Calculated properties

Compound  Symmetry  Method  n$_{o}$(589 nm)  Refractive index along the c axis at 589 nm
Li2 O6 Pa1 Ru1  R$\bar{3}$, rhombohedral  r2SCAN shifted to the HSE06 gap  2.56  2.62